{"compound": "a-HfO2 with an OH site density of 6.7 sites/nm²", "system": "(cyclopentadienyl)trimethoxohafnium adsorbed on a full inhibitor layer of aniline (bound by aniline + OH* → C6H6N* + H2O; 4.2 per nm²), less one molecule per cell,, 1.19 nm² cell, gas at 10 Pa", "method": "transition-state theory on optB88-vdW//r2SCAN+rVV10", "remark": "not checked against measurements; it binds more strongly between the inhibitors; one patch of a glass that a learned potential made; rates may be too high at low temperature; with estimated vibrations", "log10 of the equilibrium fractional coverage by the intact molecule, ignoring reactions (250 °C)": -3.6}